DFT results

formula & system & theory & remark & core-level O 1s binding-energy shift (relative to its element's mean in the defect-free film) [eV] \\
\hline
amorphous InGaZnO$_4$ with a low mass density of 4.75 g cm⁻³ & O atom (of a hydroxyl; neighbours Ga at 1.97 Å (which has 4 O), In at 2.14 Å (5 O), Zn at 2.47 Å (4 O); H at 0.981 Å; 0.98 Å from the defect) at interstitial H (charge +1; as a hydroxyl; nearest metals Ga at 2.4 Å, In at 2.7 Å, Zn at 2.9 Å, In at 2.9 Å and Zn at 3.2 Å) & LAK ΔSCF on r²SCAN geometries & a learned potential made the glass; without the cell's charged background, about 0.2 eV higher per unit of positive charge & 2.19 \\